Simulation summary

Within r2SCAN, an O atom (bonded to 1 In and 3 Zn; 3.52 Å from the defect) at an O vacancy holding one H (charge -1; as H on metal; the missing O was bonded to 1 In, 1 Ga and 1 Zn; nearest metals In at 1.6 Å, Ga at 1.7 Å, Zn at 2.5 Å, Zn at 2.7 Å and Ga at 3.7 Å) in amorphous form of InGaZnO4 (remark: such values missed their lab check; a learned potential made the glass; metals trap two of the electrons, and in HSE06 such forms are almost never as stable as charge +1) is found to have a quadrupole coupling C_Q of ¹⁷O of 1.43 MHz and a field-gradient asymmetry η of 0.62.